| formula | symmetry | case | method | result |
|---|---|---|---|---|
| ordered CoIn₀.₅Al₀.₅O₃ | #62 | without spin polarization | r2SCAN+U | calculated bandgap 1.95 eV |
| vanadium germanide VGe | #198 | - | DFT (r2SCAN) | E_form -0.26 eV atom⁻¹ |
| BiSiSe₃ | #148 | - | hybrid DFT (HSE06) | calculated minimum direct energy gap 1.30 eV |
| SrHgSn intermetallic | #186 | start: HSE06 | G0W0 from HSE06 with spin-orbit coupling | G₀W₀ margin of the topological class 1.18 eV; E_inv (G0W0, negative for inverted bands) -1.18 eV; persistent inversion energy in the single-shot GW approximation -1.18 eV |
| indium ruthenium oxide InRu₂O₆ | #136 | - | DFT (r2SCAN) | shear modulus G 89 GPa; Young's modulus E 237 GPa |
| gold hafnium oxide Au₂Hf₂O₅ | #12 | - | DFT (r2SCAN) | magnetization M 0.00 μB per atom |
| lanthanum molybdenum oxide La₂Mo₂O₉ | #1 | - | DFT (r2SCAN) | bulk modulus B0 85 GPa |
| Ti2ON2 | C2/c | - | hybrid DFT (HSE06) | calculated bandgap 2.11 eV |
| barium bismuth cobalt oxide Ba₂BiCoO₅ | #14 | - | r2SCAN+U | calculated bandgap 1.70 eV |
| iron tantalum oxide FeTaO₄ | #2 | - | r2SCAN+U+rVV10 | bulk modulus B0 188 GPa |
| indium tungsten oxide In₃WO₆ | #8 | - | DFT (r2SCAN) | E_form -1.82 eV atom⁻¹ |
| titanium tantalum carbide TiTaC₂ | #166 | - | DFT (r2SCAN) | shear modulus G 223.1 GPa; Young's modulus E 536 GPa |